RbScAl4CTeSe5 [Cm], (010) surface by r2SCAN meta-GGA => ionisation energy 5.69 eV
BiCoS [P213], (210) surface, non-spin-polarized by r2SCAN+rVV10 => ionisation energy 4.64 eV
AgInGeS4 [I-4], (100) surface by r2SCAN meta-GGA => ionisation energy 6.54 eV
Sc2TeSe2 [Immm], (011) surface by r2SCAN meta-GGA => ionisation energy 5.77 eV
CaBe2As2 [I4/mmm], (103) surface by r2SCAN+rVV10 => ionisation energy 4.23 eV
BaIn2O4 [Pnma], (100) surface by r2SCAN meta-GGA => ionisation energy 3.33 eV
NiB36N36 [C2/m], (001) surface, non-spin-polarized by r2SCAN+rVV10 => ionisation energy 4.28 eV
Na2ScInS4 [R-3m], (01-18) surface by r2SCAN+rVV10 => ionisation energy 5.48 eV
copper(II) molybdate [C2/m], (001) surface by r2SCAN+U+rVV10 => ionisation energy 7.98 eV
LaScCCl2 [P21/m], (001) surface by r2SCAN meta-GGA => ionisation energy 5.90 eV
Ca3SnSe4 [Cmmm], (021) surface by r2SCAN meta-GGA => ionisation energy 4.49 eV
LiMgSb [P42/mmc], (102) surface by r2SCAN+rVV10 => ionisation energy 3.95 eV
AlWO4 [P-421m], (110) surface by r2SCAN+U => ionisation energy 5.35 eV
V2O5 [Pnma], (001) surface by r2SCAN+rVV10 => ionisation energy 9.09 eV
MgBe19S20 [Cc], (010) surface by r2SCAN meta-GGA => ionisation energy 4.87 eV
ordered Ge0.75Si0.25 [P3m1], (11-20) surface by r2SCAN+rVV10 => ionisation energy 4.96 eV
Cd4TeSe3 [I-42m], (102) surface by r2SCAN meta-GGA => ionisation energy 5.82 eV
zinc hydroxyfluoride [Pnma], (100) surface by r2SCAN meta-GGA => ionisation energy 6.34 eV
CdBe4Te5 [Cmc21], (510) surface by r2SCAN+rVV10 => ionisation energy 5.49 eV
tin(IV) selenide [P2/m], (10-1) surface by r2SCAN+rVV10 => ionisation energy 5.72 eV
PbMgO3 [R-3], (0001) surface by r2SCAN meta-GGA => ionisation energy 6.38 eV
magnesia [P63/mmc], (10-10) surface by r2SCAN meta-GGA => ionisation energy 4.63 eV [measured: MgO (Fm-3m): ionisation energy = 9.1 eV (UPS)]
SbAsS3 [Pnma], (001) surface by r2SCAN+rVV10 => ionisation energy 5.70 eV
CsW2O6F [C2], (001) surface by r2SCAN+rVV10 => ionisation energy 6.70 eV
Sr9Lu3ScGa2O18 [P-3], (11-20) surface by r2SCAN meta-GGA => ionisation energy 3.84 eV
lanthana [P42/nmc], (101) surface by r2SCAN meta-GGA => ionisation energy 4.84 eV
Y2O2Se [P-3m1], (01-11) surface by r2SCAN meta-GGA => ionisation energy 4.92 eV
CuMg4O5 [Pnnm], (150) surface by r2SCAN+U => ionisation energy 4.79 eV
Cs2Sr3Ti4O11F2 [Fmm2], (100) surface by r2SCAN meta-GGA => ionisation energy 2.81 eV
RbTaWO6 [Pnma], (011) surface by r2SCAN meta-GGA => ionisation energy 7.27 eV
Ga2Si2O7 [C2/m], (110) surface by r2SCAN meta-GGA => ionisation energy 8.25 eV
potassium cyanide [Pmmn], (010) surface by r2SCAN meta-GGA => ionisation energy 6.54 eV